First-principles data

With r²SCAN, we obtain for Ni$_{6}$O$_{5}$ (space group P4/mmm) a calculated density of 7.06 g/cm³, an E$_{hull}$ (compound itself excluded from the hull) of 46 meV per atom, an E$_{coh}$ of 4.84 eV/atom and a density of states at the Fermi level of 0.07 per eV per atom. Calculations on Ag$_{2}$Ge$_{2}$O$_{7}$ (space group C2/c) with r²SCAN yield a calculated density of 5.07 g/cm³, an E$_{hull}$ (compound itself excluded from the hull) of 178 meV per atom and an E$_{coh}$ of 3.91 eV/atom. With rev-vdW-DF2, we obtain for CuCsS (space group Cmcm) a calculated density of 3.82 g/cm³ and an E$_{hull}$ (compound itself excluded from the hull) of -40 meV per atom. Calculations on Rb$_{2}$Ge$_{2}$SiO$_{7}$ (space group Cc) with r2SCAN+rVV10 yield a calculated density of 3.99 g/cm³, an E$_{hull}$ (compound itself excluded from the hull) of 35 meV per atom and an E$_{coh}$ of 5.12 eV/atom. Calculations on PbBe$_{6}$Ge$_{5}$P$_{12}$ (space group C2) with r²SCAN yield a calculated density of 3.83 g/cm³, an E$_{hull}$ (compound itself excluded from the hull) of 45 meV per atom and an E$_{coh}$ of 3.86 eV/atom. With GGA-PBEsol, we obtain for Hf$_{6}$ScLu$_{7}$N$_{14}$ (space group R-3) a calculated density of 12.49 g/cm³, an E$_{hull}$ (compound itself excluded from the hull) of -2 meV per atom and a density of states at the Fermi level of 0.20 per eV per atom. Calculations on AlYCaSiO$_{6}$ (space group Pc) with r²SCAN yield a calculated density of 4.82 g/cm³, an E$_{hull}$ (compound itself excluded from the hull) of 93 meV per atom and an E$_{coh}$ of 6.53 eV/atom. Calculations on GaVO4 (space group P42/mmc) with r²SCAN yield a calculated density of 4.55 g/cm³ and an E$_{coh}$ of 5.43 eV/atom. With r²SCAN, we obtain for Al26B54Tm (space group P6/mmm) a calculated density of 3.47 g/cm³, an E$_{hull}$ (compound itself excluded from the hull) of 39 meV per atom and a density of states at the Fermi level of 0.12 per eV per atom. With r²SCAN, we obtain for GaIr$_{3}$Sc$_{2}$ (space group Cmmm) a calculated density of 13.10 g/cm³, an E$_{hull}$ (compound itself excluded from the hull) of 30 meV per atom, an E$_{coh}$ of 6.30 eV/atom and a density of states at the Fermi level of 0.14 per eV per atom. Calculations on Zn$_{11}$Sr (space group I4$_{1}$/amd) with r²SCAN yield a calculated density of 7.02 g/cm³, an E$_{hull}$ (compound itself excluded from the hull) of 16 meV per atom, an E$_{coh}$ of 1.71 eV/atom and a density of states at the Fermi level of 0.16 per eV per atom. As measured, PbZr2C (P63/mmc) has a density of 9.2 g/cm³ (M2AX (211 MAX phase), theoretical density from lattice parameters). Calculations on PbZr$_{2}$C MAX phase with r²SCAN yield a calculated density of 8.92 g/cm³, an E$_{hull}$ (compound itself excluded from the hull) of -37 meV per atom, an E$_{coh}$ of 6.24 eV/atom and a density of states at the Fermi level of 0.41 per eV per atom.